According to HISS, a missing hafnium atom in monoclinic hafnium oxide (space group P2$_{1}$/c) (spin-polarized, total moment 1 μB at charge state -1 and 0 μB at charge state -2, not the lowest-energy structure but a metastable one at charge state -2) (remark: one charge is never the lowest (negative U); such values missed their lab check) has a relaxation energy (charge -1, from the geometry of charge -2) of 1.91 eV and a relaxation energy (charge -2, from the geometry of charge -1) of 2.09 eV.